At the HSE level, CoPt3O6 in Cmmm shows a maximum atomic magnetic moment μ_max of 2.68 μB, a net magnetization of 0.00 T and an energy by which FM order is favored over the best competing order of 0.0 meV per magnetic atom.
According to r²SCAN, Pt2MnSi in I4/mmm has a maximum atomic magnetic moment μ_max of 3.89 μB, a net magnetization of 0.00 T, a magnitude of the spin polarisation P at the Fermi energy of 0.0 % and an energy by which FM order is favored over the best competing order of -29 meV per magnetic atom.
According to r2SCAN+U+rVV10, Tl2CuCoCl6 in Cmc2_1 has a maximum atomic magnetic moment μ_max of 2.59 μB, a net magnetization of 0.10 T and an energy by which FM order is favored over the best competing order of 7 meV per magnetic atom.
At the r²SCAN level, Gd2CoGa3 in P6/mmm shows a maximum atomic magnetic moment μ_max of 7.23 μB, a net magnetization of 1.34 T, a magnitude of the spin polarisation P at the Fermi energy of 32 % and an energy by which FM order is favored over the best competing order of -67.1 meV per magnetic atom.
At the r²SCAN level, Ru2CrSb in Fm-3m shows a maximum atomic magnetic moment μ_max of 3.03 μB, a net magnetization of 0.00 T, a magnitude of the spin polarisation P at the Fermi energy of 0.0 % and an energy by which FM order is favored over the best competing order of -47 meV per magnetic atom.
According to r2SCAN+U, Cs3Co4O8 in P-4 has a maximum atomic magnetic moment μ_max of 2.91 μB, a net magnetization of 0.04 T and an energy by which FM order is favored over the best competing order of -379 meV per magnetic atom.
At the r²SCAN level, K3NiSiO5 in Pc (remark: the magnetic order is undecided) shows a maximum atomic magnetic moment μ_max of 0.66 μB, a net magnetization of 0.07 T and an energy by which FM order is favored over the best competing order of 0.0 meV per magnetic atom.
According to PBE+U, Co3O5 in P-1 has a maximum atomic magnetic moment μ_max of 0.29 μB, a net magnetization of 0.00 T and an energy by which FM order is favored over the best competing order of -37 meV per magnetic atom.
At the r2SCAN+U level, Ba3Fe4MoO12 in R3 shows a maximum atomic magnetic moment μ_max of 4.01 μB, a net magnetization of 0.00 T and an energy by which FM order is favored over the best competing order of -154 meV per magnetic atom.
According to r2SCAN+U, Mn15CrO24 in R-3 has a maximum atomic magnetic moment μ_max of 3.42 μB and an energy by which FM order is favored over the best competing order of 6.4 meV per magnetic atom.
According to r2SCAN+U, vanadium oxyhydroxide in Pc has a maximum atomic magnetic moment μ_max of 1.50 μB, a net magnetization of 0.00 T and an energy by which FM order is favored over the best competing order of -13 meV per magnetic atom.
According to r2SCAN+U+rVV10, V3O5(OH) in Cm has a maximum atomic magnetic moment μ_max of 1.40 μB, a net magnetization of 0.49 T and an energy by which FM order is favored over the best competing order of 3.9 meV per magnetic atom.